Simulation summary

When the band of the bend of OH bonded to two Zn (one mode per cell) at the reacting site before the step O-H* + TiCl4 → O-TiCl3* + HCl on amorphous InGaZnO4 surface with 6.9 OH groups per nm² (1.2 nm² cell) is calculated with GGA-PBEsol (remark: not checked against measurements; one small patch, and a learned potential made the glass), the infrared intensity per cell for polarization perpendicular to the surface is 0.1 km/mol.
We ran rev-vdW-DF2 on the band of the umbrella of CH3 bonded to O (mixed with the antisymmetric deformation of CH3 bonded to O; 3 modes per cell) at the reacting site after the step Si-H* + Si(nPr)(OMe)3 → Si-Si(nPr)(OMe)2* + MeOH on Si(100)-(2×1), with one H on each dimer atom (1.2 nm² cell) (remark: not checked against measurements; the product may have lower forms) and found that its infrared intensity per cell for polarization perpendicular to the surface is 1.0 km/mol.
We ran rev-vdW-DF2 on the band of the O-H stretch of hydrogen-bonded OH bonded to Si (the highest in wavenumber of 3 such; one mode per cell) at the reacting site after the step O-H* + Hf(NMe2)4 → O-Hf(NMe2)3* + HNMe2 on 4H-SiC(0001):OH (1 OH per top Si) (1.0 nm² cell) (remark: not checked against measurements; an idealized termination; the product may have lower forms) and found that its infrared intensity per cell for polarization perpendicular to the surface is 8.7 km/mol.
When the band of the bend of OH bonded to two Hf (the 3rd highest in wavenumber of 3 such; 3 modes per cell) at the reacting site before the step O-H* + O-HfCl3* → (O)2HfCl2* + HCl (earlier: HfCl4 binds at O-H and loses Cl as HCl; one surface proton had also moved) on hydroxylated m-HfO2(001) with 7.6 bridging OH/nm² (1.1 nm² cell) is calculated with rev-vdW-DF2 (remark: not checked against measurements), the infrared intensity per cell for polarization perpendicular to the surface is 16 km/mol.
When the band of the Si-O stretch of OH bonded to Si (mixed with the motion of the slab's own bonds; the lower in wavenumber of 2 such; one mode per cell) at the reacting site before the step Al-O-H* + Hf(NMe2)4 → Al-O-Hf(NMe2)3* + HNMe2 (earlier: AlMe3 monomer binds at O-H and loses Me as CH4, then H2O replaces the grafted group's Me with OH, releasing CH4 (twice)) on α-cristobalite SiO2(101) surface with 4.9 single silanol groups per nm² (1.6 nm² cell) is calculated with GGA-PBEsol (remark: not checked against measurements; rough, from few k-points), the infrared band strength per cell, summed over the two in-plane axes is 39 km/mol.
When the band of the antisymmetric deformation of CH3 bonded to Ga and Mo (the lower in wavenumber of 2 such; one mode per cell) at the reacting site after the step GaMe3 → GaMe2* + Me* on clean Mo(110) (1.1 nm² cell) is calculated with GGA-PBEsol (remark: not checked against measurements; the product may have lower forms), the infrared intensity per cell for polarization perpendicular to the surface is 0.0 km/mol.
We ran GGA-PBEsol on the band of the O-H stretch of OH bonded to Mo and two Zr (one mode per cell) at the reacting site after the step O-H* + MoO2Cl2 → O-MoO2Cl* + HCl on hydroxylated m-ZrO2(001) with 7.5 bridging OH/nm² (1.1 nm² cell) (remark: not checked against measurements; the product may have lower forms) and found that its infrared intensity per cell for polarization perpendicular to the surface is 7.4 km/mol.
We ran r²SCAN+rVV10 on the band of the O-H stretch of weakly hydrogen-bonded OH bonded to Al (4 modes per cell) at the reacting site before the step O-H* + HfCl4 → O-HfCl3* + HCl on AlN(10-10) with all Al on-top sites singly occupied by OH and all N on-top sites by H (0.9 nm² cell) (remark: not checked against measurements) and found that its infrared intensity per cell for polarization perpendicular to the surface is 56 km/mol.